{"compound": "CsCaYF6", "space_group": "Imma", "method": "r2SCAN shifted to the HSE06 gap", "refractive index n along [100] at λ = 589 nm": 1.41, "real part of the refractive index for E ∥ b at 589 nm": 1.40, "nc(589 nm)": 1.40}
{"compound": "BaSe2S", "space_group": "P-421m", "method": "r2SCAN+rVV10 shifted to the HSE06 gap", "refractive index at 589 nm (E ⊥ c)": 2.90, "nc(589 nm)": 2.62}
{"compound": "NaTl4Br5", "space_group": "Immm", "method": "r2SCAN+rVV10 shifted to the HSE06 gap", "refractive index n along [100] at λ = 589 nm": 2.20, "real part of the refractive index for E ∥ b at 589 nm": 2.27, "nc(589 nm)": 2.27}
{"compound": "Ba4Cr2TaS9", "space_group": "P321", "method": "r2SCAN shifted to the HSE06 gap", "refractive index at 589 nm (E ⊥ c)": 2.61, "nc(589 nm)": 2.68}